When the complex formed by a Mn-for-Ga substitution and a F-for-N substitution (MnGa–FN) in wurtzite gallium nitride (charge +1, spin 5/2, about Cs symmetry, nucleus: Ga with 4 N at 1.90 to 1.97 Å, 3.2 Å from the atom with the most spin, mean of 2 alike) is calculated with DFT-HSE06 (remark: the isotropic part lacks core polarization), the isotropic ⁶⁹Ga hyperfine coupling a is 10.9 MHz and the axial ⁶⁹Ga hyperfine coupling b (A∥ = a + 2b) is 0.73 MHz.